Computed values

Crystal & Case & Functional & Remark & Result \\
\hline
amorphous InGaZnO4 generated with a cooling rate of 3 K/ps & O atom (bonded to 1 In and 2 Ga at 1.86 to 2.14 Å), quenched structure 2, no defects & LAK on r2SCAN geometries & such values missed their lab check; a learned potential made the glass & ¹⁷O quadrupole coupling C_Q (eQV_zz/h) 5.27 MHz \\
Ru(acac)2 adsorbed on the Ru(10-11) surface & acac: acetylacetonate & rev-vdW-DF2 & this method missed its lab check & ΔEf [Ru(s), CH4(g), H2O(g), H2(g) reference] 7.71 eV \\
a-SiO2 (4.1 OH/nm²) & reaction [C7H18NO2Si]* + Ru(tmm)(CO)3 → [C7H18NO2Si]Ru(tmm)(CO)2* + CO (Ru(tmm)(CO)3 = tricarbonyl(trimethylenemethane)ruthenium) at a full inhibitor layer of (3-aminopropyl)triethoxysilane (bound by APTES + H* → SiC7H18NO2* + C2H6O; 1.4 per nm²), less one molecule per cell,, slab cell with a surface area of 1.45 nm² & rev-vdW-DF2//r2SCAN+rVV10 & not checked against measurements; an unconfirmed saddle; one patch of a glass that a learned potential made; the slab has a lower form & ΔE‡ relative to the separated reactants 1.63 eV; reaction barrier from the adsorbed state 2.34 eV \\
MoO2Cl2/a-HfO2 (6.7 F nm⁻²) & 0.84 intact molecules per nm² & r2SCAN+rVV10 & one small patch, and a learned potential made the glass; the surface is metastable, as it has a lower form; at best metastable, as a reacted form is lower in r2SCAN+rVV10 & q_ads (Bader, net) -0.01 e; vacuum level shift upon adsorption -0.54 eV \\